According to HSE06 hybrid DFT, C5H13N3O3 in P-1 has a calculated minimum direct energy gap of 5.72 eV and a calculated band gap with SOC of 5.69 eV.
At the r2SCAN meta-GGA level, orthorhombic Pd8AgSn2 in Immm shows an unscreened plasma frequency of 4.64 eV, a r.m.s. Fermi speed of 6.59 ×10⁵ m/s, a product of resistivity and mean free path of 16.2 ×10⁻¹⁶ Ω m², a lowest free-carrier plasma energy of 4.37 eV, a maximum plasma energy ħω_p of 5.12 eV and a ρ × λ (best axis) of 14.1 ×10⁻¹⁶ Ω m².
At the r2SCAN meta-GGA level, La4Sn2O in P21/m shows a D(EF) of 0.38 per eV per atom.
At the r²SCAN+U level, Ag2CoF4 in Pbca shows a formation energy per atom of -1.66 eV atom⁻¹.
At the r²SCAN+rVV10 level, monoclinic TlAg2CaCl8 in P2/m shows a mean energy of the filled chlorine 3p states measured from the valence band edge of -2.40 eV.
At the r²SCAN+rVV10 level, monoclinic BaCaLa2Te4 in P2/m shows a 44 component of the elastic stiffness tensor in Voigt notation of 40.3 GPa, a 55 component of the elastic stiffness tensor in Voigt notation of 40.5 GPa, a 66 component of the elastic stiffness tensor in Voigt notation of 27.5 GPa, a 15 component of the elastic stiffness tensor in Voigt notation of -19.0 GPa, a 25 component of the elastic stiffness tensor in Voigt notation of 19.2 GPa and a 35 component of the elastic stiffness tensor in Voigt notation of 0.6 GPa.
At the r2SCAN meta-GGA level, Rb2PtF8 in C2/m shows a magnetization M of 0.00 μ_B/atom.
At the r2SCAN meta-GGA level, trigonal Sc2ZrRu3 in P-3m1 shows a Bader partial charge averaged over Sc sites of 1.50 e, a Bader partial charge averaged over Zr sites of 1.48 e and a Bader partial charge averaged over Ru sites of -1.50 e.
At the r2SCAN meta-GGA level, tetragonal ScPdIn2 in I4/mmm shows a mean atoms-in-molecules (AIM) basin volume for Sc of 11.9 Å³, a mean atoms-in-molecules (AIM) basin volume for Pd of 21.2 Å³ and a mean atoms-in-molecules (AIM) basin volume for In of 23.8 Å³.
According to r2SCAN meta-GGA, BeCdSn2P4 in I-4 has an in-plane electron effective mass m*ab of 0.22 m0 and a conduction-band effective mass along c of 0.44 m0.
According to r²SCAN+rVV10, rock-salt SrS in Fm-3m has an electron effective mass m* of 0.42 m0.
According to r2SCAN meta-GGA, monoclinic NiAl in C2/m has a product of resistivity and electron mean free path along the least favourable axis of 25.8 ×10⁻¹⁶ Ω m².